[MACE-MPA-0 (machine-learned potential)] intermetallic Ba2SnBi2 in Immm: lowest optical-branch frequency at the BZ center (negative for an imaginary mode) = 34.58 cm⁻¹
[MACE-MPA-0+D3(BJ) (machine-learned potential)] Mg3Cd2ZnSe6 in P3m1: lowest optical-branch frequency at the BZ center (negative for an imaginary mode) = 21.87 cm⁻¹
[GGA-PBEsol] V2PdAg in P4/mmm: lowest optical-branch frequency at the BZ center (negative for an imaginary mode) = 82.96 cm⁻¹
[MACE-MPA-0 (machine-learned potential)] intermetallic Co3Mo3Pt2 in Pmm2: lowest optical-branch frequency at the BZ center (negative for an imaginary mode) = 85.95 cm⁻¹
[GGA-PBEsol] Al3VC2P2 in P-3m1: lowest optical-branch frequency at the BZ center (negative for an imaginary mode) = 50.84 cm⁻¹
[MACE-MPA-0 (machine-learned potential)] intermetallic Na4CdZnSn2 in C2/m: lowest optical-branch frequency at the BZ center (negative for an imaginary mode) = 44.07 cm⁻¹
[r²SCAN+D3(BJ)] C18H12Br4 in P-1: lowest optical-branch frequency at the BZ center (negative for an imaginary mode) = 31.87 cm⁻¹
[SevenNet-l3i5 (machine-learned potential)] strontium nickel oxide Sr3Ni2O5 in Cmmm (remark: doubtful: it relaxed to a cell whose proportions differ from the given one's by over 8%): lowest optical-branch frequency at the BZ center (negative for an imaginary mode) = -49.80 cm⁻¹
[r²SCAN+rVV10] C10H22MnN4O16P4 in P-1, at 2.5 GPa: lowest optical-branch frequency at the BZ center (negative for an imaginary mode) = 66.60 cm⁻¹
[PET-OMAD-S (machine-learned potential)] Al4BAs5 in I-4m2: lowest optical-branch frequency at the BZ center (negative for an imaginary mode) = 66.11 cm⁻¹
[Stillinger-Weber (force field)] Cd2Zn6S5Te3 in P3m1: lowest optical-branch frequency at the BZ center (negative for an imaginary mode) = 27.40 cm⁻¹
[PET-OMat-S (machine-learned potential)] zirconium nickel germanide ZrNiGe4 in P4/mmm: lowest optical-branch frequency at the BZ center (negative for an imaginary mode) = 94.38 cm⁻¹
[GGA-PBEsol] cobalt nickel silicide Co3Ni2Si5 in P4/mmm: lowest optical-branch frequency at the BZ center (negative for an imaginary mode) = 68.65 cm⁻¹
[MACE-MPA-0 (machine-learned potential)] intermetallic Au2Cu3NiGa2 in Amm2: lowest optical-branch frequency at the BZ center (negative for an imaginary mode) = 32.27 cm⁻¹
[r²SCAN] YPo in P63/mmc: lowest optical-branch frequency at the BZ center (negative for an imaginary mode) = 76.50 cm⁻¹
[Stillinger-Weber (force field)] HgCdSSe in P3m1: lowest optical-branch frequency at the BZ center (negative for an imaginary mode) = 41.80 cm⁻¹
[PBEsol+U] rhenium molybdenum oxide ReMo3O12 in Im-3m: lowest optical-branch frequency at the BZ center (negative for an imaginary mode) = -143.3 cm⁻¹
[LDA] antifluorite Mg2Si: lowest optical-branch frequency at the BZ center (negative for an imaginary mode) = 262.8 cm⁻¹
[MACE-MPA-0 (machine-learned potential)] Sr2CuSb2O8 in C2/m: lowest optical-branch frequency at the BZ center (negative for an imaginary mode) = -82.52 cm⁻¹
[GGA-PBEsol] Pb4Ga4GeS12 in P-421c, +1.2% biaxial strain in the (001) plane: lowest optical-branch frequency at the BZ center (negative for an imaginary mode) = 26.53 cm⁻¹
[LDA] CaRh3Sn2 in P6/mmm: lowest optical-branch frequency at the BZ center (negative for an imaginary mode) = -74.74 cm⁻¹
[PET-OMat-S (machine-learned potential)] intermetallic Ba2Zn7Sn in P-4m2: lowest optical-branch frequency at the BZ center (negative for an imaginary mode) = 33.34 cm⁻¹
[PET-MAD-S 1.6 (machine-learned potential)] aluminum indium nitride Al9In3N2 in P-3m1: lowest optical-branch frequency at the BZ center (negative for an imaginary mode) = -163.0 cm⁻¹
[MACE-MPA-0 (machine-learned potential)] intermetallic NbCu2 in P6/mmm: lowest optical-branch frequency at the BZ center (negative for an imaginary mode) = 72.21 cm⁻¹
[MACE-MPA-0 (machine-learned potential)] lead tantalum niobium oxide Pb4TaNbO9 in P3c1: lowest optical-branch frequency at the BZ center (negative for an imaginary mode) = -52.73 cm⁻¹
[GGA-PBEsol] RbCaRhF6 in F-43m: lowest optical-branch frequency at the BZ center (negative for an imaginary mode) = -164.7 cm⁻¹, direction-averaged optical dielectric constant = 2.709, mean long-wavelength refractive index = 1.646, optical birefringence (extraordinary minus ordinary) = 0.000
[GGA-PBEsol] intermetallic Nb4Mo3Ru2 in P-3m1: lowest optical-branch frequency at the BZ center (negative for an imaginary mode) = 126.0 cm⁻¹
[r²SCAN] Li2CaMgI6 in R3: lowest optical-branch frequency at the BZ center (negative for an imaginary mode) = 45.01 cm⁻¹
[GGA-PBEsol] Pb2SeTe in P4/mmm: lowest optical-branch frequency at the BZ center (negative for an imaginary mode) = -31.05 cm⁻¹
[HSE06] Mg4PdPt2 in R-3m: lowest optical-branch frequency at the BZ center (negative for an imaginary mode) = 66.93 cm⁻¹
[vdW-DF3-opt2] CS2 in Pnma, at 2 GPa: lowest optical-branch frequency at the BZ center (negative for an imaginary mode) = 36.99 cm⁻¹
[MACE-MPA-0 (machine-learned potential)] BaCoO2H in P4/mmm: lowest optical-branch frequency at the BZ center (negative for an imaginary mode) = -287.0 cm⁻¹